Compound	Space group	Functional	Shear elastic modulus [GPa]	E [GPa]
KLi6TaO6	R-3m	r²SCAN	54.5	139
orthorhombic AuMgCa	Pnma	GGA-PBE	20	53
MgAu7Sb	Amm2	r2SCAN+rVV10	23	66
orthorhombic NiTiAs	Pnma	r²SCAN	72	190